Computed values

Calculations on germanium incorporated on the selenium sublattice (GeSe) (site 1 of 3) in HfSe3 (P21/m, No. 11) (1 out of 24) with rVV10 yield a density of states within about 0.4 eV of the Fermi level of 0.183 states/eV per atom.

Calculations on AuAg12In2Sn (P4mm, No. 99) with PBEsol yield a density of states within about 0.4 eV of the Fermi level of 0.290 states/eV per atom.

With r2SCAN+rVV10, we obtain for Zn substituting for In in Ba2InGa3Ge4 (P-4m2) (1 in 4) a density of states within about 0.4 eV of the Fermi level of 0.291 states/eV per atom.

With HSE06, we obtain for a neutral molybdenum vacancy defect (VMo) (8-fold site) in Ta2Mo3 (I4/mmm, No. 139) (25 atoms per supercell) a density of states within about 0.4 eV of the Fermi level of 0.475 states/eV per atom.

Calculations on a neutral zirconium-on-hafnium antisite defect (ZrHf) in Hf3Zr7Ga3Sb3 (P-62m, No. 189) (32 atoms per supercell) with PBEsol yield a density of states within about 0.4 eV of the Fermi level of 0.605 states/eV per atom.

With OFR2, we obtain for Sn substituting for Bi in Hf6VBi2 (P31m) (1 in 6) a density of states within about 0.4 eV of the Fermi level of 0.781 states/eV per atom.

Calculations on Sc4Rh2AuCu (R-3m, No. 166) with r2SCAN+rVV10 yield a density of states within about 0.4 eV of the Fermi level of 0.566 states/eV per atom.

With AM05, we obtain for Mn2Ru2Rh2SiGe (P-4m2, No. 115) a density of states within about 0.4 eV of the Fermi level of 0.537 states/eV per atom, a spin polarisation near the Fermi level of 84.45 % and a largest spin moment on one atom of 3.382 μB.

With PBEsol, we obtain for Y4Al5Zn (Amm2, No. 38) a density of states within about 0.4 eV of the Fermi level of 0.695 states/eV per atom and an energy of mixing from Y2Al3 and Y2Zn3 in the Cmcm structure of -4.384 meV/atom.

Calculations on ZrRuRh2 (P4/mmm, No. 123) with PBEsol yield a density of states within about 0.4 eV of the Fermi level of 0.996 states/eV per atom.

With PBEsol, we obtain for a neutral hafnium-on-rhodium antisite defect (HfRh) in HfZr2Rh2NiAl3 (Cm, No. 8) (27 atoms per supercell) a density of states within about 0.4 eV of the Fermi level of 0.570 states/eV per atom.

With PBEsol, we obtain for CaYRh4Ge4 (Cmmm) a density of states within about 0.4 eV of the Fermi level of 0.433 states/eV per atom.

With OFR2, we obtain for In substituting for Zn in ZnNi2Se4 (I41/amd) (1 in 4) a density of states within about 0.4 eV of the Fermi level of 0.639 states/eV per atom.

With r2SCAN, we obtain for a neutral iridium vacancy defect (VIr) (next to 12 Ir) in ZrIr7 (Fm-3m, No. 225) (32 atoms per supercell) a density of states within about 0.4 eV of the Fermi level of 0.694 states/eV per atom.

With vdW-DF-cx, we obtain for Sn substituting for Si in CaPtSi (P213) (1 in 16) a density of states within about 0.4 eV of the Fermi level of 0.328 states/eV per atom.

With HSE06, we obtain for O substituting for N (site 1 of 4) in HfZr7N8 (P-6m2) (12.5% O) a density of states within about 0.4 eV of the Fermi level of 0.222 states/eV per atom.